[r²SCAN] wurtzite BeO [P63mc], Mo migration by the interstitial mechanism, path: the lowest for long-range travel within one plane, charge +2 (remark: the supercell may bias an open shell's anisotropy; not checked against measurements): rate of change of the diffusion barrier with equibiaxial tensile strain in the (001) plane = -73 meV/%, minimum strain derivative of the migration barrier over orientations, uniaxial stress along [100] (tensile strain positive) = -80 meV/%, max. dE_m/dε over orientations (uniaxial stress ∥ [100], tensile ε > 0) = 39 meV/%
[r²SCAN] ZrHfO4 [Pc, monoclinic], pair made of a Ta-for-Hf substitution and a vacant Hf site, an ordered alloy, in its lowest form at each charge (remark: not checked against measurements): lowest diagonal component of the elastic dipole tensor in its principal axes, for charge state -3 and a Fermi level at the valence band edge (positive if it swells the crystal) = 0.6 eV, intermediate principal value of the elastic dipole tensor (positive = expansive) for charge state -3, Fermi level at the VBM = 8.1 eV, elastic dipole tensor, max. principal value (q = -3, E_F at VBM, > 0 for expansion) = 10.4 eV
[r²SCAN] CuAu-I ordered InGaAs2 [P-4m2], interstitial Ca, an ordered alloy, in the lowest form on its migration path (remark: a rival form or path lies close; not checked against measurements): defect relaxation volume in charge state +2 at E_F = E_VBM = 27.8 Å3, relaxation volume (charge state +2, electron reservoir at the CBM) = 58.6 Å3
[transition-state theory on rev-vdW-DF2//r2SCAN+rVV10] α-cristobalite SiO2(101) with 4.9 NH2 per nm², etch step (*O)3Si(NH2) + HF(g) → (*O)3SiF + NH3(g) (HF replacing NH2, with a neighbouring group of the surface as the proton's relay), 1.63 nm² cell (remark: r2SCAN+rVV10 missed its lab check on barriers; the surface is metastable, as it has a lower form): log₁₀ of the barrier-crossing rate (s⁻¹ per free site) from the gas phase at 25 °C and 1 Torr = -7.5, log₁₀ of the barrier-crossing rate (s⁻¹ per free site) from the gas phase at 250 °C and 1 Torr = -3.8, log₁₀ of the barrier-crossing rate (s⁻¹ per free site) from the gas phase at 600 °C and 1 Torr = -1.9, log10 of the forward rate constant (s⁻¹) at 25 °C, starting from the adsorbed reactant = -7.4, log10 of the forward rate constant (s⁻¹) at 250 °C, starting from the adsorbed reactant = 0.7, log10 of the forward rate constant (s⁻¹) at 600 °C, starting from the adsorbed reactant = 5.0
[ωB97X-D3(BJ)] an intermediate of the gas-phase oxidative addition RuCl4 + N2H4 → Ru(NH2)2Cl4, singlet, with both the old and the new bonds (remark: a ground state's spin is unsure; spin-contaminated): entropy difference ΔS vs. free reactants (298 K, 1 bar) = -176.8 J/(mol K)
[GGA-PBEsol] OH-covered monoclinic HfO2(-111) (2.3 terminal OH nm⁻², 2.3 bridging OH nm⁻²), band of the skeletal bend at C bonded to two C and N (mixed with the skeletal bend at CH bonded to two C; skeletal bend at Hf bonded to N and six O; the 3rd highest in wavenumber of 3 such; one mode per cell) at the reacting site after the step OH* + aniline → NHPh* + H2O, 1.3 nm² cell (remark: not checked against measurements; the product may have lower forms): infrared intensity I_⊥ (per cell, field perpendicular to the surface plane) = 14 km/mol
[ωB97M-V//ωB97X-D3(BJ)] gaseous Se(NH2)(OtBu), name: amido(tert-butoxo)selenium: Se 4p character of the orbital vacated on vertical ionization = 83 %, O 2p character of the orbital vacated on vertical ionization = 8 %, root-mean-square radius of the orbital emptied on vertical ionisation = 1.6 Å
[GGA-PBEsol] Co diffusion along the Ru(0001)/N-terminated TiN(111) coincidence interface, matched at 16:13 surface cells, rotated by 13.9°, TiN strained by 0.3% and 0.3% (remark: the same calculation in r2SCAN missed its lab check; an idealized interface): energy of Co in the substitutional position above its ground-state configuration there = 0.00 eV, energy of the Co–vacancy complex on Ru sites above the most stable Co configuration there = 1.12 eV, E(Co interstitial or interstitialcy) − E(most stable Co state there) = 2.05 eV
[r2SCAN+rVV10] O vacancy near the interface of SiO2 on the polar faces of 4H-SiC, 0.4 Å into the amorphous SiO2 from interface 2, the C face, (000-1), of 4H-SiC against SiO2, total charge 0, reaction: Si-C + H2O → Si-OH + H-C (remark: one path at one site in one model; the top is that of the reactants' approach, before the bond breaks; not checked against measurements): E_TS relative to neutral site + H2O(g) = 0.96 eV
[rev-vdW-DF2] CH3CH2O adsorbed on Ir(111) precovered with 1.9 (MeCp) per nm², 1.61 nm² cell (remark: this method missed its lab check on clean surfaces): formation energy w.r.t. CH4(g) + H2O(g) + H2(g) = 1.59 eV
[ωB97M-V/SMD//B3LYP-D4] breaking of the Si-O bond in a cluster model of SiO2, SiF3-OSiH3, on reaction with F⁻ in the aqueous phase, 6 further explicit waters, etchant at 1 mol/L, associative path (remark: this method missed its lab check; the change with temperature is unreliable): ΔG‡(80 °C, largest rise from reactants or any earlier minimum) = 30.7 kJ mol⁻¹, log10 of the reaction rate per bond in 1/s from the Eyring equation at 80 °C with 1 M etchant = 8.3
[PBEsol on HSE06 geometries] diamond cubic Si, pair made of substitutional In and a Cr interstitial, charge 0, spin 5/2, about C3v symmetry, nucleus: Si with 4 Si at 2.35 to 2.36 Å, 4.5 Å from the atom with the most spin, mean of 3 alike (remark: the isotropic part lacks core polarization): Si-29 contact hyperfine constant = -3.35 MHz, axial spin-dipolar term b of the ²⁹Si A-tensor (A∥ = a_iso + 2b) = -0.12 MHz
[r²SCAN] Mg-substituted wurtzite BeO (25% cation-site substitution), stress-free, one quasi-random Be36Mg12O48 cell, uniform polarization reversal through the layered hexagonal structure (remark: not checked against measurements): ΔE_sw (switching barrier) = 228.8 meV per formula unit, end-point energy difference of the switching path (final minus initial) at fixed dopant arrangement = 7.2 meV per formula unit
[r2SCAN + T-matrix and Boltzmann transport] zinc-blende GeSi [F-43m, cubic], Cr-for-Ge substitution, ordered model, charge -1, 3 unpaired electrons, no free-carrier scattering, 1e20 defects/cm³, 300 K, relaxation-time approximation (remark: this method missed its lab check on dopants that give free carriers; leaves out scattering by the defect's spin or reorientation; rough, as its electronic state depends on the k-points; the real, disordered material conducts heat much less well): phonon frequency at 50% cumulative lattice thermal conductivity = 3.3 THz, phonon MFP at 50% thermal conductivity accumulation = 50 nm
[transition-state theory on rev-vdW-DF2 with r2SCAN+rVV10's prefactor] a single W adatom on bare TiC(100) (remark: the same calculation in r2SCAN+rVV10 missed its lab check on barriers): jump rate per path along the easiest diffusion direction at 25 °C = 3.1e-08 s⁻¹, jump rate per path along the easiest diffusion direction at 100 °C = 0.00039 s⁻¹, jump rate per path along the easiest diffusion direction at 250 °C = 18 s⁻¹, jump rate per path along the easiest diffusion direction at 400 °C = 7000 s⁻¹
[r2SCAN+rVV10//rev-vdW-DF2] reaction SiF* → F* + Si* on Si-terminated tetragonal WSi2(112) precovered with 12.1 O per nm², 1.24 nm² cell (remark: not checked against measurements; the surface itself rearranges; the layer rearranges into a higher form than its reference, and a lower one may exist; an adsorbed state may be short-lived; may include a further rebuilding of the surface): surface reaction energy ΔE, each adsorbate in its own cell = -0.77 eV
[RPBE//r2SCAN+rVV10] bare MgO(100), etch step SF4(g) → F (on 1 Mg) + SF3 (on 2 Mg and 1 O), with the surface's Mg-O parted (SF4 breaking its S-F bond), 1.41 nm² cell (remark: not checked against measurements; a barrierless path may exist; the path starts from an adduct; the saddle covers only a later part of the step; the saddle covers only part of the step): reverse barrier = 0.24 eV
[r2SCAN on HSE06 geometries] wurtzite AlN [P6_3mc, hexagonal], pair made of a Hf-for-Al substitution and a vacant N site, charge +1, spin 1/2, about Cs symmetry, nucleus: Al with 4 N at 1.87 to 1.90 Å, 5.34 Å from the atom with the most spin, mean of 2 alike: e²qQ/h of ²⁷Al = 1.81 MHz, N↑ − N↓ in the atom's Voronoi cell = 0.007 electrons
[GGA-PBEsol] sinoite (Si2N2O), Cl_i migration, path: the lowest for long-range travel along one line, charge +1 (remark: not checked against measurements): migration barrier E_m = 0.68 eV, activation volume for migration (positive when the barrier increases with pressure) = -0.9 Å3, rate of change of the diffusion barrier with equibiaxial tensile strain in the (001) plane = -34 meV/%, strain derivative of the migration barrier for uniaxial stress along [100] (tensile strain positive) = 8 meV/%
[HSE06 on r2SCAN+rVV10 geometries] a bilayer of BiTeI (I-Bi-Te from the bottom) on BiTeI (Te-Bi-I from the bottom) in AbC AbC stacking, sites lettered from the bottom, anions in capitals (remark: not checked against measurements): calculated E_g = 2.0 eV
[harmonic transition-state theory on RPBE//rev-vdW-DF2] the reaction O2* → 2 O* on Rh(111) precovered with 1.9 (MeCp) per nm², 1.57 nm² cell (remark: any barrier to entering the layer is left out): common logarithm of the reaction probability per surface collision from the gas phase at 300 °C, layer blocking not included = 0.0
[HSE] beta-Ga2O3 [C2/m], Be on Ga's site, on the 4i site with 4 O neighbours at a mean 1.85 Å (remark: a charge may not be stable; a further charge may be stable; not checked against measurements): most positive stable charge = 2 e
[ωB97M-V/SMD//B3LYP-D4] aqueous Sn–O cleavage intermediate of Sn(OH)3-OSn(OH)3 (cluster model for SnO2) with F⁻ as the attacking species, 3 further explicit waters, etchant at 1 mol/L, a path on which the metal first binds the new group; at this point: with the bond whole and a new group other than water on the metal: Wiberg bond index of the Sn–O bond to the leaving group = 0.42, net atomic charge of the leaving O from IAO population analysis = -0.86 e
[HSE] monoclinic HfO2(001) film on an amorphous SiO2 substrate, Hf atom (bonded to 7 O at 2.00 to 2.80 Å; 4.0 Å from the defect's centre; 1.5 Å into the monoclinic HfO2 from the interface) at an O vacancy with added N (charge +3; 0.6 Å into the amorphous SiO2 from the interface) in a stack (remark: one small model of the interface; includes a wider rearrangement of the stack; atoms move off their sites; the atoms were relaxed in a higher electronic state): IAO atomic charge of hafnium in the electronic ground state = 1.58 e
[HSE] diamond (C), substitutional Au, charge 0, spin 3/2, about Td symmetry, nucleus: Au with 4 C at 1.91 Å, part of the defect and with the most spin (remark: transition-metal guests' couplings missed their lab check; the orbital term is left out, and may be large): smallest-magnitude principal value of the ¹⁹⁷Au hyperfine tensor = -84.7 MHz, ¹⁹⁷Au principal hyperfine coupling constant of intermediate magnitude = -84.7 MHz, principal component of the ¹⁹⁷Au HFC tensor with the largest absolute value = -84.7 MHz, core contribution to the ¹⁹⁷Au Fermi-contact term (A_1c) = -14.4 MHz
[GGA-PBEsol] F segregated at the Σ3 (112)[1-10] symmetric tilt grain boundary in fcc Al, one solute atom per 0.78 nm² (remark: the same calculation in r2SCAN missed its lab check): segregation energy from its most stable form, off the lattice sites beside an empty Al site, in bulk Al (negative if bound) (most stable site) = -0.45 eV
[GGA-PBEsol] single silver adatom at an A-type step, with its square microfacet, on Pd(111): total-energy difference, adatom at the base of the step minus adatom on the terrace = -0.672 eV
[r²SCAN] In-Ga-O in the amorphous phase (In:Ga at. ratio 1:5), O atom (bonded to 1 In and 2 Ga; 3.28 Å from the defect) at an O vacancy with two H 4.2 and 7.2 Å away (charge +2; as one H on metal and a hydroxyl; the missing O was bonded to 3 Ga; the metals nearest to the vacant site are Ga at 1.9 Å, Ga at 2.2 Å, Ga at 2.3 Å, Ga at 3.0 Å and Ga at 3.0 Å) (remark: such values missed their lab check; a learned potential made the glass): ¹⁷O quadrupolar coupling constant C_Q = 5.30 MHz, electric field gradient asymmetry parameter = 0.62
[DD-r2SCAN] sapphire (Al2O3), Au-for-Al substitution, net spin 0 μB at charge +2 and 1 μB at charge +1 (remark: such barriers missed their lab check, and real ones can be far lower): hole capture barrier E_b (classical, CCD, initial charge state q = +1) = 0.32 eV, Marcus-theory energy barrier to hole capture, initial charge +1 = 0.22 eV
[rev-vdW-DF2] bare tetragonal SrTiO3(001), SrO-ended, ordered monolayer of the sulfonic acid C4H10O3S (R-SO3H → RSO3* + H*, R = butyl, H* on a surface anion), 3.3 molecules per nm², 1 per cell (remark: this kind of calculation missed its lab check; such tilts were far too large): angle between the chain axis and the surface normal = 75 degrees
[LAK on r2SCAN geometries] amorphous In-Zn oxide (In:Zn = 1:2), O atom (bonded to 2 In and 2 Zn; 3.45 Å from the defect) at an O vacancy holding one H (charge +1; as H on metal; the missing O was bonded to 1 In and 3 Zn; nearest metals Zn at 1.7 Å, In at 1.9 Å, Zn at 2.2 Å, Zn at 2.7 Å and In at 3.3 Å) (remark: such values missed their lab check; a learned potential made the glass): ¹⁷O quadrupolar coupling constant C_Q = -2.64 MHz
[r²SCAN] amorphous In-Zn oxide (In:Zn = 1:3), In atom (bonded to 6 O; 3.98 Å from the defect) at an O vacancy (charge 0; the missing O was bonded to 2 In and 2 Zn; nearest metals In at 1.5 Å, In at 2.0 Å, Zn at 2.5 Å, Zn at 2.9 Å and Zn at 3.0 Å) (remark: such values missed their lab check, which had only other elements; a learned potential made the glass; includes a lasting rearrangement of the glass): quadrupole coupling constant C_Q of ¹¹⁵In = -67 MHz, electric field gradient asymmetry parameter = 0.85